DFT results

GeBiTe3 in P-31m, sheet, 2L / r2SCAN+D3(BJ) / hole eff. mass (directional harmonic avg.) 0.573 m0
TiVC (100) in I-4m2, slab thickness = 6.2 Å / HSE06 / computed band-gap energy 0.0 eV
MgInAlO4 in Cm, neutral Al vacancy (VAl) (4-fold site), 28 atoms per supercell / PBEsol / total spin magnetic moment of the cell 3 μB / largest atomic spin magnetic moment 0.646 μB
beta-TeO3, vanadium at the Te position, site fraction 1/8 / RS-DDH / total spin magnetic moment of the cell 1 μB / largest atomic spin magnetic moment 0.157 μB
Co2HfSi2 in I4/mmm, Y substituting for Hf, 1 in 5 / OFR2 (remark: doubtful: it includes the strain energy of another functional's geometry) / ΔE_sub -0.3 eV
Cu2HgIn2S5 in Cm, (010) surface, 5.9 Å film / HSE06 (remark: doubtful: it includes the strain energy of another functional's geometry) / γ_surf 0.5 J m⁻²
Sr4Ta2PN5 in C2/c, far pair / optB88-vdW (remark: doubtful: it includes the strain energy of another functional's geometry) / binding energy Eb of the defect pair (negative for attraction) -0.482 eV
Ta3Mo3Al2C4 in P-3m1 / HLE17 / N(E) within ~0.4 eV of EF 0.528 states/eV per atom
Sc2FeAl4Ge2 (100) in I4/mmm, slab thickness = 6.0 Å / PBEsol / γ_surf 1.6 J m⁻²
CaMg2PBi (11-20) in P3m1, slab thickness = 4.5 Å / HISS / computed band-gap energy 2.0 eV
rhombohedral LaAlO3 in R-3c, In substituting for Al, 1 in 8 / PET-OMat-S+D3(BJ) (machine-learned potential) / ΔE_sub 5.2 eV
V2Ti2O7 (010) in C2/m, slab thickness = 12.8 Å / HSE06 (remark: doubtful) / CBM depth below vacuum 5.1 eV
ThOHCl in R-3m / r2SCAN+D3(BJ) (remark: doubtful) / electron band mass 3.87 m0
MgC2 (110) in P4_2/mnm, slab thickness = 8.3 Å / MGGAC / ionisation energy 6.8 eV
Rb2KMnF6 in I4/m, neutral F vacancy (VF) (4-fold site), 30 atoms per supercell / r2SCAN+rVV10 / total spin magnetic moment of the cell 13 μB / largest atomic spin magnetic moment 4.246 μB
TiMo (100) in Pmmn, slab thickness = 8.9 Å / EAM (force field) / γ_surf 1.7 J m⁻²
Cs4Mg2Pb2As3P in Fmm2 / PBEsol / formation energy -0.4 eV atom⁻¹
Y9ZrIn6 in P-1, closely spaced dopants / PET-OMat-S (machine-learned potential) / binding energy Eb of the defect pair (negative for attraction) -0.193 eV
Pt7Ag4 in C2/m / EAM (force field) / volume per atom 15 Å³ per atom
BaLa2S4 in I-42d, Sb at the S position (SbS), site fraction 1/16 / r²SCAN / a-axis length 9.031 Å / c-axis lattice parameter 9.041 Å / average distance from the dopant site to its 8 nearest neighbors 3.239 Å / relative change in mean atomic volume 2.335 %
Ti3Co2Cu3 in P-62m, Pd at the Cu position (PdCu), site fraction 1/9 / HSE06 / N(E) within ~0.4 eV of EF 0.378 states/eV per atom
Hf2InN in R-3m, B substituting for N, 1 in 7 / r2SCAN+SOC (remark: doubtful) / ΔE_sub 1.4 eV
WMo2Cr in F-43m / HSE06 (remark: doubtful: a hybrid seldom loses a moment, so this one has probably kept a false state from its start) / computed energy separation between the highest filled and lowest empty states 0.043 eV / largest atomic spin magnetic moment 0.001 μB
CdIn4Sb4S in Cm, Te substituting for Sb (site 4 of 4), 1 in 12 / LDA / computed energy separation between the highest filled and lowest empty states 0.000 eV